Computed values

HSE06 on r2SCAN geometries gives an O atom (bonded to 4 Ga; 3.70 Å from the defect) at interstitial H (charge -1; as H on metal; nearest metals Ga at 1.5 Å, Ga at 1.8 Å, Ga at 3.0 Å, Ga at 3.1 Å and Ga at 3.2 Å) in amorphous Ga-Zn-O with Ga:Zn = 5:1 (remark: such values missed their lab check; a learned potential made the glass; usually not the lowest form at this charge) an electric quadrupole coupling constant C_Q of the O-17 nucleus of 3.04 MHz.

r2SCAN+rVV10 predicts that wurtzite GaN with Ca on 33.3% of the cation sites and Ta on 16.7% of the cation sites (stress-free, one quasi-random Ga24Ca16Ta8N48 cell, single domain) (remark: this method missed its lab check; uncertain, as one strain is very soft; functionals disagree widely) has a piezo coefficient d33 of 25.9 pm/V.

r2SCAN+rVV10 predicts that the reaction MoOF4 → MoOF3* + F* (opening one of the surface's Si-Si bonds) on H-capped silicon (100)-(2×1) surface, one H on each atom of the dimers (1.18 nm² periodic slab model) (remark: this method missed its lab check on barriers; a lower path may exist; a spin crossing wasn't calculated; a structure isn't fully relaxed; an electron probably moves on adsorption) has a ΔE‡ (from the adsorbed state) of 1.17 eV.

DFT (PBEsol) gives W(110) with 25% of its top-layer atoms replaced by Mg (remark: the added element's arrangement is assumed) a workfunction of 4.50 eV.

DFT (r2SCAN) gives an H atom (neighbours Zn at 1.65 Å (which has 3 O), Zn at 1.68 Å (4 O); nearest O at 2.56 and 2.68 Å) at an O vacancy holding one H (charge +1; as H on metal; the missing O was bonded to 1 In, 1 Ga and 2 Zn; nearest metals Zn at 1.7 Å, Zn at 1.9 Å, Ga at 2.2 Å, In at 2.5 Å and Zn at 3.1 Å) in InGaZnO4 (amorphous, low density, 4.75 g/cm³) (remark: such values missed their lab check, which had only other elements; a learned potential made the glass) a NQCC C_Q for ²H of 0.074 MHz and an electric field gradient asymmetry parameter of 0.30.

CCSD(T)//ωB97X-D3(BJ) gives the gas-phase dissociative ionization e⁻ + Mo(CO)2(CNMe) → Mo(CO)(CNMe)⁺ + CO + 2 e⁻ (CNMe: methyl isocyanide) (remark: not checked against measurements; some of this molecule's thresholds have a large triples correction) a minimum energy thermochemically required for the reaction at 0 K of 8.13 eV.

DFT (r2SCAN) predicts that an interstitial As atom (As_{i}) in alpha-AlF3 (space group R-3c, rhombohedral) (remark: this charge state isn't settled) has a shortest As–F bond length, q = +3 of 2.07 Å and a shortest As–F bond length, q = -1 of 1.90 Å.

HSE06 (relaxed in HSE06) gives substitutional N at the O site in a-InGaZnO with In:Ga:Zn = 4:2:3 (O site with d(O–Ga) = 1.80 Å, d(O–Zn) = 1.89 Å, d(O–In) = 2.14 Å in the defect-free cell) (remark: a learned potential made the glass; not checked against measurements, and a related check on crystals missed; one site in one model) a reaction energy ΔE for V_O (charge 0) + ½N2 → filled site (charge -1) with E_F at the conduction band minimum (negative if favourable) of 0.36 eV.